Computed values

formula & symmetry & case & theory & remark & result \\
\hline
calcium metagermanate wollastonite & P-1, no. 2 & point defect $\mathrm{Ge_{i}}$ & HSE06 & further charges may be stable & transition level (+4/+2) above E$_v$ 1.53 eV; transition level (+4/+2) below E$_c$ 3.96 eV; transition level (+2/0) above E$_v$ 3.95 eV; transition level (+2/0) below E$_c$ 1.54 eV \\
ZnBa$_2$Sb$_2$ & Ibam, no. 72 & point defect $\mathrm{Sb_{Zn}}$ & r2SCAN+rVV10 with HSE06 band edges & further charges may be stable & transition level (+1/-1) above E$_v$ 0.24 eV; transition level (+1/-1) below E$_c$ 0.56 eV \\
Si (silicon) & - & $\mathrm{P_{Si}}$-$\mathrm{Au_{Si}}$ pair & HSE06 & - & donor level (+1/0) above E$_v$ 0.28 eV; donor level (+1/0) below E$_c$ 0.86 eV; acceptor level (0/-1) above E$_v$ 0.82 eV; acceptor level (0/-1) below E$_c$ 0.33 eV \\
Al$_2$CS & P-4m2, no. 115 & point defect $\mathrm{F_{S}}$ & r2SCAN with HSE06 band edges & - & donor level (+1/0) above E$_v$ 1.15 eV; donor level (+1/0) below E$_c$ 0.04 eV \\
Ga$_2$Ca$_3$P$_4$ & C2/c, no. 15 & point defect $\mathrm{V_{Ga}}$ & r2SCAN with HSE06 band edges & further charges may be stable & transition level (+1/-1) above E$_v$ 0.37 eV; transition level (+1/-1) below E$_c$ 1.32 eV; transition level (-1/-3) above E$_v$ 0.71 eV; transition level (-1/-3) below E$_c$ 0.98 eV \\
spinel Sc$_2$CdSe$_4$ & - & point defect $\mathrm{Li_{Cd}}$ & HSE06 & - & acceptor level (0/-1) above E$_v$ 0.04 eV; acceptor level (0/-1) below E$_c$ 1.31 eV \\
tungstenite (tungsten disulfide) & P6$_3$/mmc, no. 194 & point defect $\mathrm{Bi_{S}}$ & DD-RSH-CAM & - & acceptor level (0/-1) above E$_v$ 0.30 eV; acceptor level (0/-1) below E$_c$ 1.32 eV \\
CdTe (cadmium telluride) & - & $\mathrm{P_{Te}}$-$\mathrm{Na_{Cd}}$ pair & r²SCAN & - & double acceptor level (-1/-2) above E$_v$ 0.82 eV \\
chalcopyrite SnMgSb$_2$ & - & point defect $\mathrm{Sn_{i}}$ & HSE06 & further charges may be stable & double donor level (+2/+1) above E$_v$ 0.64 eV; double donor level (+2/+1) below E$_c$ 0.38 eV; donor level (+1/0) above E$_v$ 0.79 eV; donor level (+1/0) below E$_c$ 0.24 eV \\
sapphire (aluminum oxide) & - & $\mathrm{Hf_{Al}}$-$\mathrm{C_{Al}}$ pair & r²SCAN & C_Al–Hf_Al(0) has rearranged away from the named sites & transition level (+2/0) above E$_v$ 3.39 eV \\
BeZn$_3$Se$_4$ & I-42m, no. 121 & point defect $\mathrm{N_{Se}}$ & r2SCAN with HSE06 band edges & - & donor level (+1/0) above E$_v$ 0.01 eV; donor level (+1/0) below E$_c$ 2.97 eV; acceptor level (0/-1) above E$_v$ 0.09 eV; acceptor level (0/-1) below E$_c$ 2.89 eV \\
BaSi$_7$N$_{10}$ & Pc, no. 7 & point defect $\mathrm{O_{N}}$, site 2a at 0.22 0.16 0.34 & r2SCAN with HSE06 band edges & - & transition level (+1/-1) above E$_v$ 4.26 eV; transition level (+1/-1) below E$_c$ 1.01 eV \\